{"formula": "Ba6GeO8", "sg": "Fm-3m, #225", "xc": "r²SCAN", "magnetization M [μB/atom]": 0.00}